Computed values

We ran r2SCAN+rVV10 with HSE06 band edges on ML PtTe₂ supported on Cu (100) (remark: this method failed a lab check: a barrier's change between two contacts, against spectra) and found that its ΦBn is 0.847 eV and its ΦBp is -0.196 eV.